Crystal  Space group  Functional  Result
tetragonal iridium (Ir)  #136  r²SCAN  occupation n_5d per Ir atom 7.8; Ir 5d-band center vs. E_F (occupied states) -3.97 eV
orthorhombic water (H2O)  #20  r2SCAN+rVV10  occupation n_1s per H atom 0.4; centroid of the occupied H 1s PDOS (E_VBM = 0) -6.20 eV; occupation n_2p per O atom 5.0; centroid of the occupied O 2p PDOS (E_VBM = 0) -2.98 eV